formula; system; functional; net Bader charge on the adsorbate [e]; work function change on adsorption [eV]; highest harmonic wavenumber of the adsorbate [cm-1]
MoCl5 on Mo(110) with 23.2 preadsorbed B atoms per nm²; supercell area of 1.12 nm²; rev-vdW-DF2; -0.45; -0.06; 424